DFT results

r2SCAN+D3(BJ)-ATM predicts that WAl (space group P4/nmm) has an average volume per atom of 15.2 Å³ per atom.
r2SCAN predicts that In2SeBrCl3 (space group Fmm2) has a heat of formation of -0.63 eV per atom.
MACE-MPA-0 (machine-learned potential) predicts that PdNiCuGa (space group I-4m2) has a VRH shear modulus G of 48.96 GPa, a Young's modulus (Voigt–Reuss–Hill average) of 132.9 GPa, an elastic stiffness constant C11 of 197.3 GPa, an elastic stiffness constant C12 of 119.4 GPa, an elastic stiffness constant C13 of 145.5 GPa and an elastic stiffness constant C33 of 188.5 GPa.
HISS predicts that TaRh (space group Pmma) (in the unit cell of MoRh) (remark: doubtful: differences from other cells or methods may come from unequal k-meshes, smearings or other settings) has a lowest zone-centre optic mode frequency (negative when imaginary) of 30.84 1/cm.
SevenNet-l3i5 (machine-learned potential) gives MgCo2In (space group Fm-3m) (remark: without LO-TO splitting) a highest phonon wavenumber at q = 0 (without LO–TO splitting) of 233 1/cm.
AM05 predicts that Ba4As2BrI (space group R-3m) (remark: doubtful) has a hole effective mass (harmonic mean over directions) of 1.308 m_0.
PET-MAD-S 1.6 (machine-learned potential) gives Sr2Hg4AlInSi2 (space group C2) an average volume per atom of 24.0 Å³ per atom.
PBEsol predicts that B3P2Sb (space group P3m1) (+0.5% biaxial strain in the (0001) plane) has a lowest zone-centre optic mode frequency (negative when imaginary) of 122.4 1/cm, a Tr(κ_L)/3 at 300 K of 138.1 W/m-K, a κ_ph(300 K) perpendicular to the c axis of 170.1 W/m-K, a c-axis component of the lattice thermal conductivity tensor at 300 K of 74.09 W/m-K and a mean phonon thermal conductivity κ_ph at 300 K, excluding phonon-isotope scattering of 158.3 W/m-K.
vdW-DF2 predicts that SrGa2P2 (space group R-3m) has an average volume per atom of 25.0 Å³ per atom.
rev-vdW-DF2 predicts that Zr2S4Br3Cl (space group P1) has an electron effective mass of 2.53 m_0.
LAK gives β-Nb2N (space group P-31m) an average volume per atom of 13.9 Å³ per atom.
PBEsol predicts that YInSe3 (space group P21/m) has a lattice parameter a of 7.226 Å, a b lattice parameter of 4.133 Å, a lattice constant c of 10.22 Å, a density of 4.973 g/cm^3, a ⟨d_NN⟩ of 2.656 Å and a lattice angle β of the conventional cell of 105.4 °.
MS-PBEl gives Na3TaSe4 (space group I-42m) an average volume per atom of 33.3 Å³ per atom.
PBEsol gives Ga3AlPBi3 (space group Pmm2) a heat of formation of 0.00 eV per atom.
HSE06 gives TaNiSi (space group F-43m) a calculated bandgap of 0.00 eV.
r2SCAN predicts that In5P4Sb (space group Cm) (+3% uniaxial strain along [100]) has a calculated bandgap of 0.24 eV.